At the RPA@r2SCAN level, ReNi5 in No. 189 shows a ΔH_f of 0.0 eV/atom.